Computed values

Crystal & Symmetry & System & Theory & Volume [Å³/atom] \\
\hline
cubic double perovskite Ba$_2$BiTaO$_6$ & - & at 10 GPa & PET-OMat-S (machine-learned potential) & 15.3 \\
Pb$_2$BiTaO$_6$ & C2/m & -2% biaxial strain in the (100) plane & DFT-PBEsol & 14.5 \\